Computed values

Formula & Symmetry & Case & Method & Remark & Result \\
\hline
Cu2CdSnSeTe3 & Cm & -3% uniaxial strain along [100], other dimensions held & PBEsol & - & density of states within about 0.2 eV of the Fermi energy 0.050 states/eV per atom; E$_{strained}$ − E$_{unstrained}$ 7.071 meV/atom; uniaxial stress (+ tensile, − compressive) -2.660 GPa \\
Ta$_{4}$Nb$_{5}$ & #164 & - & SG4 & - & density of states within about 0.2 eV of the Fermi energy 1.366 states/eV per atom \\
MoPt & Pmma & +3% biaxial strain in the (001) plane & LDA & - & density of states within about 0.2 eV of the Fermi energy 0.865 states/eV per atom; Fermi-surface average of v$_{F}$ 3.265 10⁵ m/s \\
CaRh$_{3}$Ge$_{2}$ & #191 & - & r²SCAN & doubtful: the k-mesh, or the interpolation on it, may be too coarse & density of states within about 0.2 eV of the Fermi energy 0.300 states/eV per atom \\
PbSn$_{2}$HgS$_{4}$ & #65 & - & r²SCAN & - & density of states within about 0.2 eV of the Fermi energy 0.126 states/eV per atom \\
TaNbRu2Ni4 & Pmm2 & - & r²SCAN & - & density of states within about 0.2 eV of the Fermi energy 0.634 states/eV per atom \\
Sn$_{3}$Ge$_{2}$Si$_{3}$ & #156 & - & AM05+SOC & - & density of states within about 0.2 eV of the Fermi energy 0.177 states/eV per atom \\
YPt$_{2}$Ge$_{2}$ & #129 & - & HSE06 & - & density of states within about 0.2 eV of the Fermi energy 0.392 states/eV per atom \\
Ta$_{5}$Cr$_{4}$ & #139 & lattice parameters set to Ta$_{5}$W$_{4}$ values & OFR2 & - & density of states within about 0.2 eV of the Fermi energy 1.052 states/eV per atom \\
gamma-FeSi$_{2}$ & - & - & OFR2 & - & density of states within about 0.2 eV of the Fermi energy 0.869 states/eV per atom; Fermi-surface average of v$_{F}$ 4.195 10⁵ m/s \\
HfNbSe2Te2 & P3m1 & - & SCAN & - & density of states within about 0.2 eV of the Fermi energy 0.522 states/eV per atom \\
BaCaPd$_{2}$Si$_{2}$ & #99 & - & HSE06 & - & density of states within about 0.2 eV of the Fermi energy 0.505 states/eV per atom \\
Hf$_{2}$ZrTiN$_{4}$ & #12 & uniaxial strain ε = +2% along [100] & PBEsol & - & density of states within about 0.2 eV of the Fermi energy 0.354 states/eV per atom; E$_{strained}$ − E$_{unstrained}$ 4.618 meV/atom; uniaxial stress (+ tensile, − compressive) 7.054 GPa \\
TaMoNiAl & #216 & +1.5% uniaxial deformation along [001], cell otherwise fixed & vdW-DF-C09 & - & density of states within about 0.2 eV of the Fermi energy 0.495 states/eV per atom; Fermi-surface average of v$_{F}$ 2.299 10⁵ m/s; E$_{strained}$ − E$_{unstrained}$ 3.364 meV/atom; uniaxial stress (+ tensile, − compressive) 4.623 GPa \\
Ga & #225 & - & r²SCAN & - & density of states within about 0.2 eV of the Fermi energy 0.372 states/eV per atom; Fermi-surface average of v$_{F}$ 16.74 10⁵ m/s; energy relative to the Pa$\bar{3}$ phase -22.89 meV/atom \\
GdCoGe$_{3}$ & #31 & - & PBEsol & - & density of states within about 0.2 eV of the Fermi energy 0.385 states/eV per atom; spin polarization P close to the Fermi level -10.35 %; VRH shear modulus G 61.25 GPa; Young's modulus (Voigt–Reuss–Hill average) 153.5 GPa; maximum local spin moment 6.939 μ_B; energy relative to the I4mm phase 48.85 meV/atom \\
HNiTe2 & Pmn21 & - & BEEF-vdW & - & density of states within about 0.2 eV of the Fermi energy 0.331 states/eV per atom \\
Mn2FeZnC & P4/mmm & - & PBEsol & doubtful & density of states within about 0.2 eV of the Fermi energy 0.908 states/eV per atom; magnetocrystalline anisotropy energy (positive for an easy axis) 0.087 meV/atom; magnetocrystalline anisotropy energy density (positive for an easy axis) 1.284 MJ/m³; element-resolved orbital moment for the most magnetic element 0.042 μ_B \\
Re$_{3}$Fe$_{2}$Ni$_{2}$ & #44 & external pressure of 15 GPa & r²SCAN & - & density of states within about 0.2 eV of the Fermi energy 0.725 states/eV per atom; spin polarization P close to the Fermi level -17.88 %; maximum local spin moment 2.552 μ_B \\
Ti$_{2}$Si & #140 & - & PBEsol & - & density of states within about 0.2 eV of the Fermi energy 0.510 states/eV per atom \\
Ti3Ni4 & I4/mmm & on the lattice of Ti3Pd4 & GAM & - & density of states within about 0.2 eV of the Fermi energy 1.499 states/eV per atom \\
In$_{2}$AlAsSb$_{2}$ & #22 & +3% uniaxial deformation along [001], cell otherwise fixed & BEEF-vdW & - & density of states within about 0.2 eV of the Fermi energy 0.421 states/eV per atom \\
NbCo2Si & Fm-3m & - & rMGGAC & - & density of states within about 0.2 eV of the Fermi energy 0.325 states/eV per atom; Fermi-surface average of v$_{F}$ 4.523 10⁵ m/s; spin polarization P close to the Fermi level 84.63 %; maximum local spin moment 1.465 μ_B \\
Sc$_{2}$C & #164 & (0001)-plane biaxial strain: -2.25%, cell clamped out of plane & HSE06 & - & density of states within about 0.2 eV of the Fermi energy 0.487 states/eV per atom; Fermi-surface average of v$_{F}$ 2.755 10⁵ m/s; E$_{strained}$ − E$_{unstrained}$ 15.61 meV/atom; mean in-plane normal stress in the tension-positive convention -6.543 GPa \\